(11-20)-oriented rhombohedral ordered Sn$_{0.5}$Ge$_{0.5}$ surface in #166, H-terminated 6.4 Å slab by DFT-LDA → distance between the film's outermost nuclei other than H 4.507 Å, shortest distance between two atoms other than H 2.445 Å
diamond cubic Si in Fd-3m, (001) surface, 5.4 Å film, hydrogen-capped by GGA-PBEsol → distance between the film's outermost nuclei other than H 4.026 Å, shortest distance between two atoms other than H 2.341 Å
SnGe2C3 in Imm2, (010) surface, 10.0 Å film, hydrogen-capped by GGA-PBEsol → distance between the film's outermost nuclei other than H 8.461 Å, shortest distance between two atoms other than H 1.957 Å
(0 0 1)-oriented monoclinic ordered Ge$_{0.4}$Si$_{0.6}$ surface in #12, H-terminated 10.6 Å slab by GGA-PBEsol → distance between the film's outermost nuclei other than H 9.805 Å, shortest distance between two atoms other than H 2.347 Å
(10-10)-oriented wurtzite carborundum surface, H-terminated 16.0 Å slab by GGA-PBEsol → distance between the film's outermost nuclei other than H 14.20 Å, shortest distance between two atoms other than H 1.876 Å
(11-20)-oriented rhombohedral ordered Sn$_{0.5}$Ge$_{0.25}$Si$_{0.25}$ surface in #160, H-terminated 4.2 Å slab by GGA-PBEsol → distance between the film's outermost nuclei other than H 2.295 Å, shortest distance between two atoms other than H 2.398 Å
(10-10)-oriented hexagonal ordered Ge$_{0.75}$Si$_{0.25}$ surface in #186, H-terminated 6.9 Å slab by GGA-PBEsol → distance between the film's outermost nuclei other than H 5.676 Å, shortest distance between two atoms other than H 2.390 Å
(0001)-oriented 4H-germanium surface in #194, H-terminated 13.4 Å slab by GGA-PBE → distance between the film's outermost nuclei other than H 10.70 Å, shortest distance between two atoms other than H 2.476 Å
(0 0 1)-oriented α-elemental tin surface, H-terminated 6.5 Å slab by GGA-PBEsol → distance between the film's outermost nuclei other than H 4.787 Å, shortest distance between two atoms other than H 2.803 Å
(0 1 0)-oriented monoclinic SnGeSi surface in #8, H-terminated 4.2 Å slab by GGA-PBE → distance between the film's outermost nuclei other than H 2.279 Å, shortest distance between two atoms other than H 2.355 Å
(11-20)-oriented trigonal Si$_{3}$Ge$_{2}$Sn surface in #156, H-terminated 8.0 Å slab by GGA-PBEsol → distance between the film's outermost nuclei other than H 6.461 Å, shortest distance between two atoms other than H 2.344 Å
(0 1 0)-oriented orthorhombic SnGeSi$_{4}$ surface in #44, H-terminated 8.0 Å slab by GGA-PBEsol → distance between the film's outermost nuclei other than H 6.137 Å, shortest distance between two atoms other than H 2.343 Å
(0 1 0)-oriented orthorhombic GeSi$_{2}$ surface in #44, H-terminated 5.9 Å slab by GGA-PBE → distance between the film's outermost nuclei other than H 3.860 Å, shortest distance between two atoms other than H 2.360 Å
SiGe in P63mc, (10-10) surface, 6.8 Å film, hydrogen-capped by r²SCAN → distance between the film's outermost nuclei other than H 5.629 Å, shortest distance between two atoms other than H 2.347 Å
(1 0 0)-oriented monoclinic ordered Sn$_{0.25}$Si$_{0.25}$Ge$_{0.5}$ surface in #12, H-terminated 20.5 Å slab by GGA-PBE → distance between the film's outermost nuclei other than H 17.98 Å, shortest distance between two atoms other than H 2.417 Å
GeSi5 in P3m1, (11-20) surface, 3.9 Å film, hydrogen-capped by GGA-PBE → distance between the film's outermost nuclei other than H 1.961 Å, shortest distance between two atoms other than H 2.351 Å